First-principles data

A surface Mo atom (bonded to H and 10 Mo, and to S of the adsorbate; 0.1 Å above the adsorbate-free surface's top heavy atom) beside reacted HexSH (split into C6H13S (on Mo) and H (on Mo)) on uncovered (110) face of molybdenum (adsorbed at a surface density of 0.89 × 10¹⁴ per cm²) was studied in PBEsol ΔSCF on r2SCAN+rVV10 geometries (remark: its lab check passed, but had no case like this; other products may be lower), where its Fermi-referenced Mo 3d5/2 XPS binding energy calibrated to a single measured peak equals 227.85 eV and its Mo 3d5/2 binding energy shift relative to the substrate peak equals -0.04 eV.